Simulation summary

* clean Cu(111) surface, tetrakis(tert-butoxo)hafnium adsorbed on a full inhibitor layer of pyridine (bound by pyridine → C5H4N* + ½ H2; 4.7 per nm²), less one molecule per cell,, simulation cell cross-section 1.48 nm²: transition-state theory on rev-vdW-DF2//r2SCAN+rVV10 (remark: not checked against measurements; with estimated vibrations) log10 k<sub>des</sub> (k<sub>des</sub> in s⁻¹) for desorption of the intact molecule at 150 °C 12.8
* gas-phase dissociative electron attachment e⁻ + SnMeBr → SnBr⁻ + CH3: ωB97M-V//ωB97X-D3(BJ) (remark: not checked against measurements) 0 K thermochemical threshold energy 0.97 eV
* gas-phase ion-pair dissociation e⁻ + SiFI → SiF⁺ + I⁻ + e⁻: CCSD(T)//ωB97X-D3(BJ) (remark: not checked against measurements) 0 K thermochemical threshold energy 7.44 eV
* reaction CHC* → CH* + C* on Ni/Si-terminated NiSi(010) (axes b < a < c): r2SCAN+rVV10//rev-vdW-DF2 (remark: not checked against measurements) surface reaction energy ΔE, each adsorbate in its own cell -0.34 eV
* intermediate of the gas-phase ligand exchange Al(CH3CH(CH3)O)(CH3)2 + AlCl3 → Al(CH3)2Cl + Al(CH3CH(CH3)O)Cl2, on the singlet surface, new bonds made with the old ones still present: r2SCAN-D4//ωB97X-D3(BJ) (remark: not checked against measurements) H<sub>rel</sub> (298 K, separated reactants as zero) -226.2 kJ mol⁻¹
* α-Al<sub>2</sub>O<sub>3</sub> (space group R-3c), complex formed by aluminum-site calcium and interstitial hydrogen, q = 0, point group C1: HSE06 at r2SCAN's lattice H–O bond length at the defect 0.978 angstrom, d(H···O) from the defect H to the closest acceptor it faces 1.813 angstrom
* clean Ru(0001) surface, 1,3-diisopropylimidazol-2-ylidene adsorbed, simulation cell cross-section 1.01 nm²: transition-state theory on rev-vdW-DF2//r2SCAN+rVV10 (remark: this method missed its lab check on desorption; crowded by its periodic images) molecular desorption activation energy from the local Arrhenius slope at 250 °C 2.84 eV, log10 k<sub>des</sub> (k<sub>des</sub> in s⁻¹) for desorption of the intact molecule at 150 °C -14.0, log10 k<sub>des</sub> (k<sub>des</sub> in s⁻¹) for desorption of the intact molecule at 250 °C -7.5, log10 k<sub>des</sub> (k<sub>des</sub> in s⁻¹) for desorption of the intact molecule at 350 °C -3.1, log10 k<sub>des</sub> (k<sub>des</sub> in s⁻¹) for desorption of the intact molecule at 450 °C 0.0
* amorphous InGaZnO4 of low density (5.53 g/cm³), O atom (bonded to 2 In, 1 Ga and 1 Zn at 1.86 to 2.22 Å), defect-free, quenched sample 3: HSE06 on r2SCAN geometries (remark: such values missed their lab check; a learned potential made the glass) ¹⁷O quadrupolar coupling constant C_Q -3.53 MHz
* GaHCl⁻ + H dissociation channel of electron attachment to an isolated GaH<sub>2</sub>Cl molecule: B2GP-PLYP-D3(BJ)//ωB97X-D3(BJ) (remark: not checked against measurements) 0 K thermochemical threshold energy 1.35 eV
* pyridine adsorbed on bare Ge(100), with buckled dimers (p(2×2)), undissociated, 0.78 molecules/nm²: r2SCAN+rVV10 (remark: this method missed its lab check) adsorption energy E<sub>ads</sub> (negative = exothermic) -1.55 eV
* TaF<sub>2</sub>Cl<sub>2</sub>⁻ + Cl dissociation channel of electron attachment to an isolated TaF<sub>2</sub>Cl<sub>3</sub> molecule: PBE0-D3(BJ)//ωB97X-D3(BJ) (remark: not checked against measurements) 0 K thermochemical threshold energy 2.19 eV
* Si(111):H with one H on every top-layer Si atom, after uptake of 0.9 HF per nm², 1.15 nm^2 surface supercell: r2SCAN+rVV10 (remark: a rebuilt layer, which a real surface needn't reach; from a provisional projection) F-Si ICOHP (avg.), added F attached to 1 Si -7.83 eV, mean ICOBI per F–Si bond, added F with 1 Si neighbors 0.63
* RuAl bicrystal (CsCl structure type) with Ru atoms replaced by Al at its Σ9 (221)[1-10] symmetric tilt boundary, 3.75 at/nm² of solute: r2SCAN + Landauer transport (remark: this method missed its lab check on pure metals' clean boundaries; may not be converged) solute-induced increase in specific grain boundary resistance 1 fΩ m², RA product 1.85 fΩ m², average reflection probability R 71.9 %, ballistic Landauer conductance per unit area 0.3879 ×10¹⁵ S/m²
* Ti(NH2)CpCl2 adsorbed on N/Ti-terminated TiN(100): optB88-vdW//rev-vdW-DF2 (remark: the same calculation in rev-vdW-DF2 missed its lab check) formation energy relative to Ti(s), CH<sub>4</sub>(g), HCl(g), NH<sub>3</sub>(g) and H<sub>2</sub>(g) -1.19 eV
* Si<sub>3</sub>N<sub>4</sub>(0001) (β phase, NH<sub>2</sub>: 6.0 nm⁻², NH: 6.0 nm⁻²), Ta atom (in C6H20N4Ta; bonded to 4 N, and to N of the surface) of the adsorbed product of the step N-Ta(NMe2)4* + NH3 → N-Ta(NH2)(NMe2)3* + HNMe2 (earlier: Ta(NMe2)5 binds at N-H and loses NMe2 as HNMe2), at a coverage of 0.67/nm²: r2SCAN on r2SCAN+rVV10 geometries (remark: the product may have lower forms) net Bader charge of the tantalum atom in the ground state 2.58 e, QTAIM charge of Ta in the presence of the core hole, including the hole's charge 2.30 e, number of electrons gained by the adsorbate on core-hole formation from Bader analysis, which overestimates the charge transfer 0.31
* CH<sub>2</sub>CCH<sub>2</sub>(ads) on nitrogen-terminated ε-TaN(10-11): rev-vdW-DF2 (remark: this method missed its lab check) E<sub>ads</sub> (negative if bound) -3.44 eV, formation energy with CH<sub>4</sub>(g) and H<sub>2</sub>(g) as reference states 1.26 eV
* pristine (001) facet of C54-type TiSi<sub>2</sub>, N atom (bonded to O and N, and to Si and Ti of the surface) of intact adsorbed N2O, at a coverage of 0.64/nm²: RPBE ΔSCF on r2SCAN+rVV10 geometries (remark: not checked against measurements; the thin slab distorts; the surface is metastable, as it has a lower form; at best metastable, as a reacted form is lower) core-level N 1s binding-energy shift (relative to N bonded to N and O in gaseous N2O, after adding the adsorbate-free surface's work function) -8.57 eV
* Cl in place of one Si atom in the top plane of the Si-terminated hexagonal MoSi2(10-11) surface, Cl relaxes off the site: rev-vdW-DF2 (remark: this method missed its lab check on pure metals; metastable, as the impurity lies lower away from the site) ΔE for host + HCl(g) → host with Cl replacing one Si + ½ H<sub>2</sub>(g) + Si(s) -0.26 eV, segregation energy E<sub>seg</sub> with respect to the same type of site at a depth of 4.5 Å (negative if this site is favoured) -4.28 eV
* Hf<sub>0.5</sub>Zr<sub>0.5</sub>O<sub>2</sub>:(Lu,Nb) in the polar Pca2₁ phase, on 12.5% and 12.5% of cation sites respectively, no applied stress, one SQS realization with cell contents Hf<sub>12</sub>Zr<sub>12</sub>Lu<sub>4</sub>Nb<sub>4</sub>O<sub>64</sub>: PBEsol average low-frequency dielectric constant at constant strain 26.0, ε<sub>11</sub>^S (static, a = long axis) 22.9, clamped static relative permittivity along b 28.8, ε<sub>33</sub>^S (static, polar axis c) 26.2
* hydroxylated bixbyite In2O3(111), with 3.4 bridging OH per nm², reacted EtSH (split into C2H5S (on In) and H (on O)), coverage 0.56 per nm²: r2SCAN on r2SCAN+rVV10 geometries (remark: other products may be lower) ΔE<sub>vac</sub> (adsorbate-covered minus adsorbate-free surface) 0.24 eV
* CH3 adsorbed on Si-terminated MnP-type RhSi(011) (axes b < a < c): detailed balance with unit sticking on r2SCAN+rVV10//rev-vdW-DF2 (remark: the same calculation in rev-vdW-DF2 missed its lab check on binding energies) log10 of the rate constant for desorption in s⁻¹ at 200 °C -10.3, log10 of the rate constant for desorption in s⁻¹ at 300 °C -5.8, log10 of the rate constant for desorption in s⁻¹ at 400 °C -2.6
* aqueous half-reaction [VOCl2(H2O)3] + H⁺ + e⁻ ⇌ [VCl2(OH)(H2O)3]: ωB97M-V/SMD//B3LYP-D4 with no outer waters (remark: this method missed its lab check; the method's mean absolute error on like measurements is 0.49 V) standard redox potential (vs. SHE) 0.52 V
* reaction cyclo[CH2CHCHCHCHCH]* → C6H6* + H* on Si-terminated tetragonal WSi2(112): harmonic transition-state theory on RPBE//rev-vdW-DF2 decadic logarithm of the forward rate coefficient in s⁻¹ at 200 °C 8.7, decadic logarithm of the forward rate coefficient in s⁻¹ at 300 °C 9.8, decadic logarithm of the forward rate coefficient in s⁻¹ at 400 °C 10.5, log10 of the reverse rate constant in s⁻¹ at 300 °C, per site at unit coverages 5.6
* bare W(110), tetrakis(dimethylamido)molybdenum adsorbed on a full inhibitor layer of acetic acid (bound by AcOH → C2H3O2* + ½ H2; 7.4 per nm²), less one molecule per cell,, 1.48 nm² cell, gas at 10 Pa: transition-state theory on optB88-vdW//r2SCAN+rVV10 (remark: not checked against measurements; with estimated vibrations) log10 of the fractional coverage of physisorbed or chemisorbed intact molecules in equilibrium with the gas at 250 °C, not counting reactions -9.8
* gas-phase reaction Al(CH3CH(CH3)O)(CH3)2 + Si(OH)(OSiH3)3 → Al(OSi(OSiH3)3)(CH3CH(CH3)O)(CH3) + CH4, second reactant: a molecular model of a lone silanol; surface modeled: silica: PW6B95-D3(BJ)//ωB97X-D3(BJ) (remark: not checked against measurements) H(TS) − H(separated reactants) at 298 K on the singlet (S = 0) surface -47.9 kJ mol⁻¹
* isolated neutral Sc–Sc atom pair, spin-polarized (unrestricted), lowest state found: scalar-relativistic MP2 (remark: unlike r2SCAN's) net number of unpaired spins at a separation of 0.9 Å 2, net number of unpaired spins at a separation of 1.4 Å 0.00, net number of unpaired spins at a separation of 1.5 Å 0.00, net number of unpaired spins at a separation of 1.6 Å 0.00, net number of unpaired spins at a separation of 2 Å 0.00, net number of unpaired spins at a separation of 2.2 Å 0.00
* EI fragmentation BBr<sub>2</sub>(SH) + e⁻ → [SH]⁺ + BBr<sub>2</sub> + 2e⁻ (gas phase): r2SCAN-D4//ωB97X-D3(BJ) (remark: not checked against measurements) 0 K thermochemical threshold energy 14.63 eV
* gas-phase ion-pair dissociation e⁻ + SiHF<sub>2</sub>Br → SiHF<sub>2</sub>⁺ + Br⁻ + e⁻: CCSD(T)//ωB97X-D3(BJ) (remark: not checked against measurements) 0 K thermochemical threshold energy 9.30 eV
* cubic Ta (space group Im-3m), [-1-11] shear on (112) at fixed hydrostatic p = 8 GPa, other σ<sub>ij</sub> relaxed, σ and ε taken with respect to the unsheared state at p: r²SCAN (remark: not checked against measurements; in r2SCAN an instability sets in before the peak) ideal shear strength (first maximum of the true stress) 7.06 GPa, shear strain (engineering) at peak stress 19.5 %
* S substituting for Co at the Σ11 (113)[1-10] symmetric tilt grain boundary in fluorite CoSi2, one solute atom per 0.94 nm²: RPBE (remark: not checked against measurements; the fracture surfaces are metastable) change in ideal work of separation per segregant atom, Rice-Wang thermodynamic model, segregant at its most favourable site on either fracture surface (negative if embrittling) -2.03 eV
* bare Mo(110), Si atom (in SiH; bonded to H, and to 4 Mo of the surface) of the adsorbed product of the step SiH2* → SiH* + H* (earlier: SiH4 dissociates at its bond to H, then the fragment gives H to the face), coverage 0.89 per nm²: RPBE ΔSCF on r2SCAN+rVV10 geometries (remark: its lab check passed, but had no case like this; the product may have lower forms) binding energy E<sub>b</sub> of the silicon 2p3/2 level with respect to the Fermi energy after calibration to one experimental line 98.67 eV
* amorphous In-Ga-Zn oxide (In:Ga:Zn = 3:1:1), In atom (bonded to 6 O; 3.83 Å from the defect) at interstitial H (charge -1; as a hydroxyl; nearest metals In at 2.7 Å, In at 2.7 Å, In at 2.9 Å, In at 3.0 Å and Ga at 3.0 Å): LAK on r2SCAN geometries (remark: such values missed their lab check, which had only other elements; a learned potential made the glass; metals trap two of the electrons, and in HSE06 such forms are almost never as stable as charge +1) ¹¹⁵In quadrupolar coupling constant C_Q -266 MHz